DFT results

formula; system; theory; mean Mo-Ti bond length between added atoms and substrate [angstrom]
bcc Mo(211) with a single Ti adatom per supercell; cell cross-section parallel to the surface: 146 Å²; r2SCAN; 2.82